baddeleyite-type (P21/c) Hf₀.₅Zr₀.₅O₂ with Si substituting 6.25% of the cations and uncompensated vacancies on 1.56% of the O sites, no applied stress, one SQS realization with cell contents Hf₁₅Zr₁₅Si₂O₆₃; r2SCAN+rVV10 (remark: not checked against measurements); Hill-averaged bulk modulus: 203 GPa; GH: 90 GPa
gas-phase reaction WF6 + B(OH)(OSiH3)2 → W(OB(OSiH3)2)F5 + HF, second reactant: a molecular model of boron's hydroxyl; surface modeled: silica; transition-state theory with Eckart tunneling on ωB97M-V//ωB97X-D3(BJ) (remark: not checked against measurements); log10 of the per-collision reaction probability at 100 °C in the high-pressure limit: -17.0; log10 of the per-collision reaction probability at 200 °C in the high-pressure limit: -14.7; log10 of the per-collision reaction probability at 300 °C in the high-pressure limit: -13.1; log10 of the per-collision reaction probability at 400 °C in the high-pressure limit: -12.0
hexagonal GaN, Mn_Ga, net magnetization 4 μB (q = 0), 5 μB (q = -1); HISS (remark: this method missed its lab check); acceptor level (0/−) above Ev: 1.68 eV; acceptor level (0/−) below Ec: 2.37 eV [experimental value: GaN (P63mc): defect level above the valence band = 1.8 eV (for Mn, acceptor ionization energy), defect level below the conduction band = 1.9 eV (film, for Mn, acceptor, optical absorption threshold)]
ALD surface step Al(N(CH₃)₂)Cl₂* → AlCl₂* + N(CH₃)₂* on the Al/Ni-terminated NiAl(110) slab; optB88-vdW//rev-vdW-DF2 (remark: the same calculation in rev-vdW-DF2 missed its lab check); activation energy from the adsorbed reactant: 0.97 eV; TS energy vs. gas-phase reactant: -1.29 eV